Crystal & Space group & System & Theory & Remark & Workfunction [eV] \\
\hline
PdNb2Te6 & - & Mo substituting for Nb in a sheet, 1 in 6 & GGA-PBEsol & - & 4.5 \\
YTaN$_2$ & #62 & (010) surface plane, 8.0 Å film & MVS & - & 3.6 \\
PdAuBi$_4$ & #14 & (010) surface plane, 13.6 Å film & r²SCAN & - & 4.1 \\
Na$_3$CrO$_4$ & - & (100) film, about 10 Å thick (on the ordered crystal's own axes) & GGA-PBEsol & - & 2.9 \\
NiAg$_2$Al$_5$ & #160 & (11$\bar{2}$0) surface plane, 4.3 Å film & r²SCAN & doubtful: the cells may differ in a second way, such as a distortion that only some of them made, so their differences needn't come from the stated change & 4.4 \\
SrCu & #166 & (11$\bar{2}$0) surface plane, 6.4 Å film & GGA-PBEsol & - & 2.9 \\
NbWMo2 & Immm & (100) surface, 11.1 Å film & optB88-vdW & - & 4.1 \\
Ca$_2$Cu$_4$SiGe & #164 & (10$\bar{1}$0) surface plane, 3.5 Å film & HSE & doubtful & 3.2 \\
SmRuGe & P4/nmm & (100) surface, 6.4 Å film & GGA-PBEsol & - & 3.4 \\
AuAg & #51 & (001) surface plane, 20.0 Å film & GGA-PBEsol & - & 5.1 \\
ZrTiSi4 & P-1 & (010) surface, 10.0 Å film & HSEsol & - & 3.9 \\
Y$_3$Fe$_2$B$_2$N$_3$ & #139 & (100) surface plane, 6.8 Å film & DFT-LDA & - & 3.0 \\
NbIr$_2$Cu & - & (100) film, about 8 Å thick ({110} on the underlying tetragonal axes), with Ag for the outermost Cu & TM & - & 4.7 \\
Hf$_2$NbTe$_6$ & - & sheet & DFT-LDA & - & 4.9 \\
Zr$_3$Ti$_2$N$_5$ & #139 & (110) surface plane, 8.9 Å film & HSE & - & 1.9 \\
BaMgAuGa2 & Imm2 & (100) surface, 6.7 Å film & HSE & - & 3.1 \\
Ti6RuCu5 & Cmm2 & (010) surface, 19.6 Å film & HSE & - & 4.2 \\
Ba2AgSi & R3m & (11-20) surface, 4.6 Å film & r²SCAN & - & 2.4 \\
Y$_2$ZrZn$_3$ & #164 & (10$\bar{1}$0) surface plane, 16.8 Å film & MGGAC & - & 3.2 \\
CoSe2 & - & (100) film, about 9 Å thick, with Te for the outermost Se & GGA-PBEsol & - & 4.6 \\
Sc$_2$AsSb & #123 & (110) surface plane, 8.4 Å film & WC & doubtful & 4.2 \\
La3RhIn3Sn2 & P-62m & (10-10) surface, 19.9 Å film & GGA-PBEsol & - & 3.3 \\
SrAu2AgZn2 & P-3m1 & (10-10) surface, 11.6 Å film & HSE & - & 3.8 \\
Sc$_5$GeSe$_5$ & #12 & (100) surface plane, 5.7 Å film & GGA-PBEsol & - & 3.9 \\
YHfP2 & R-3m & (11-20) surface, 3.8 Å film & mBEEF & - & 3.4 \\
Sc$_6$Ru$_5$Ge & #71 & (001) surface plane, 20.2 Å film & optB88-vdW & - & 3.7 \\
CrAl & #74 & (110) surface plane, 3.7 Å film & GGA-PBEsol & - & 4.2 \\
NbPtCu & #187 & (11$\bar{2}$0) surface plane, 8.6 Å film & r2SCAN+SOC & - & 4.7 \\
Ru$_3$Co$_3$Ni$_2$Al$_4$ & #10 & (100) surface plane, 6.1 Å film & GGA-PBEsol & - & 4.9 \\
Nb$_2$PtGa$_3$ & #194 & (10$\bar{1}$0) surface plane, 13.4 Å film & HSE & - & 4.1 \\
FeSb2O6 & P42/mnm & (100) surface, 4.7 Å film & DFT-LDA & doubtful & 6.2 \\
Sc4Co2Cu & R-3m & (0001) surface, 7.0 Å film & GGA-PBEsol & - & 2.9 \\